DFT results

We ran DFT-r2SCAN on Ni3Ir3CrV (space group P-6m2) and found that its formation energy from the elements is -0.23 eV/atom. We ran DFT-PBEsol on Au2PtTi (space group P4/mmm) and found that its formation energy from the elements is -0.31 eV/atom. When ordered Ga0.4Al0.6Bi (space group I-4m2) is calculated with r2SCAN+SOC, the formation energy from the elements is 0.03 eV/atom. We ran DFT-r2SCAN on HgIn4Sb4S (space group R3m) and found that its formation energy from the elements is -0.24 eV/atom. We ran DFT-PBEsol on Al2Mg6N (space group Fm-3m) and found that its formation energy from the elements is -0.17 eV/atom. When Ba4SbCl5 (space group Immm) is calculated with optB86b-vdW (remark: doubtful: it includes the strain energy of another functional's geometry), the formation energy from the elements is -2.34 eV/atom. When WMoN (space group P2/m) is calculated with rVV10 (remark: doubtful: it includes the strain energy of another functional's geometry), the formation energy from the elements is -0.16 eV/atom. When PdPtMg2 (space group Cmmm) is calculated with RPA@r2SCAN, the formation energy from the elements is -0.82 eV/atom.